Calculated properties

cubic TiZrBa$_{2}$O$_{6}$ (space group Fm$\bar{3}$m), V$_{Zr}$ center, Δμ at the growth limit of lowest defect ΔH$_{f}$
functional: r2SCAN with HSE06 band edges
formation energy (E$_{F}$ = E$_{g}$/2): 1.20 eV

wurtzite ZnO (space group P63mc), S on O's site next to interstitial Zn
functional: hybrid DFT (HSE06)
spin magnetic moment in the +2 charge state: 0 μ_B

YWC2 (space group Pnma), (001) surface, ending in C over W
functional: DFT (r2SCAN)
shift of the outer C atoms toward the vacuum, relative to the slab midplane: -0.24 angstrom

(10$\bar{1}$0) rhombohedral Mo$_{7}$La$_{7}$O$_{30}$ surface (space group R$\bar{3}$), top layer 2 O (out of 5 O), then 2 O (out of 3 O), La (out of LaO), LaO, Mo, Mo (out of MoO), O, O (out of MoO), O (out of LaO), O, O (out of 3 O), 2 O, 3 O (out of 5 O) and LaMo
functional: r2SCAN+U
shift of the outer O atoms toward the vacuum, relative to the slab midplane: -0.10 angstrom

tetragonal CdCuAgSiS$_{4}$ (space group I$\bar{4}$), V$_{S}$ center, Δμ at the growth limit of lowest defect ΔH$_{f}$
functional: r2SCAN with HSE06 band edges
formation energy at the VBM for charge state +2: 1.02 eV
formation energy at the VBM for charge state +1: 1.76 eV
formation energy at the VBM for charge state 0: 1.81 eV
formation energy at the VBM for charge state -1: 3.74 eV
formation energy at the VBM for charge state -2: 5.97 eV

kyanite (Al$_{2}$SiO$_{5}$), B$_{Si}$ center, Wyckoff site 2i, x = 0.21, y = 0.7, z = 0.07
functional: r2SCAN with HSE06 band edges
remark: further charges may be stable
zero-phonon line energy E$_{ZPL}$ for capture of an electron by the defect with charge 0: 5.32 eV
d$_{FC}$ (electron capture, initial charge state 0): 1.68 eV
mean phonon energy of the q → q − 1 electron-capture transition with q = 0: 87 meV
S (Huang–Rhys, lower bound) for e⁻ capture at q = 0: 19.2
classical barrier height E$_{b}$ for radiationless electron capture at defect charge 0: 1.97 eV
PL peak position for radiative electron capture by the 0 charge state: 3.64 eV

monoclinic Pb$_{4}$O$_{2}$SBr$_{2}$ (space group C2/m)
functional: r2SCAN+rVV10
Pb–O nearest-neighbor distance: 2.25 angstrom
Pb–S nearest-neighbor distance: 2.85 angstrom
Pb–Br nearest-neighbor distance: 3.19 angstrom

monoclinic gallium niobate (space group C2/m), self-localized electron
functional: DFT (r2SCAN)
polaron binding energy: 0.35 eV
depth of the level below the bottom of the conduction band: 1.29 eV
lattice distortion energy: 0.94 eV
hopping barrier: 0.19 eV

NiNb2O6 (space group P42/mnm), (100) surface, ending in 3 O over NiNb2, from the bulk band edges
functional: hybrid DFT (HSE06)
E$_{vac}$ − E$_{CBM}$: 5.30 eV

Y$_{x}$Ca$_{1-x}$Ge (x = 0.5) (space group Cmcm), statistically disordered mixed crystal
functional: DFT (r2SCAN)
ΔH$_{f}$: -0.83 eV per atom

Ag2InAlSe4 (space group I-4), (110) surface, ending in Se over AgIn, from the bulk band edges
functional: hybrid DFT (HSE06)
E$_{vac}$ − E$_{CBM}$: 4.56 eV

(110) Cs₃TbF₆ surface (space group Fm-3m), terminated by 2 F, with Cs₃TbF₂ beneath, from the bulk band edges
functional: DFT (r2SCAN)
remark: 4f levels left out
ionization potential: 7.30 eV

TlNbOI4 (space group C2)
functional: r2SCAN+rVV10
E$_{vac}$ − E$_{CBM}$ (monolayer): 5.37 eV
layer thickness between outermost atomic planes: 3.94 angstrom
layer strain upon isolation from the bulk: 0.0 %
interlayer d-spacing of the bulk: 6.89 angstrom
shortest distance between atoms in adjacent layers: 4.05 angstrom

(11$\bar{2}$1) hexagonal Ir$_{3}$ScB$_{2}$ surface (space group P6/mmm), top layer half a plane of Ir, then ScIr$_{2}$B$_{2}$
functional: DFT (r2SCAN)
work function: 4.95 eV

Cu2CdSnTe3S (space group Cm), interstitial H
functional: hybrid DFT (HSE06)
(0/+1) charge transition level above the VBM: 0.71 eV
donor ionization energy (0/+1): 0.02 eV

wurtzite-derived zinc silicon nitride, N$_{Zn}$ center
functional: r2SCAN with HSE06 band edges
(+1/+2) charge transition level above the VBM: 0.85 eV
(+1/+2) charge transition level below the CBM: 4.00 eV
(0/+1) charge transition level above the VBM: 1.95 eV
donor ionization energy (0/+1): 2.90 eV
acceptor ionization energy (-1/0): 2.23 eV
(-1/0) charge transition level below the CBM: 2.62 eV